Calculated properties

r²SCAN+U shifted to the HSE06 gap predicts that Sr2La2MgMnO8 in C2/m has a 589 nm refractive index for polarization 12° off the c-axis of 2.16, an index of refraction for b-polarized light (589 nm) of 2.19 and a refractive index at 589 nm for light polarized at 29° to a of 2.21. r²SCAN+rVV10 predicts that NaSn$_{2}$Sb$_{2}$ in R$\bar{3}$m, #166 has a mean interband ε″ (800–2500 nm) of 12.